Task: estimate the rev-vdW-DF2 result for an ordered monolayer of the silanetriol C4H12O3Si (O-H* + R-Si(OH)3 → O-Si(OH)2R* + H2O, R = butyl) on hydroxylated monoclinic ZrO2(-111) surface carrying 4.5 bridging OH per nm² (coverage 4.51 molecules nm⁻², 2 per surface cell) (remark: this kind of calculation missed its lab check; the silanes aren't cross-linked; includes a rearrangement of the surface).
Answer: monolayer thickness (top atom of the uncoated surface to top atom of the molecules, excluding H) 6.4 Å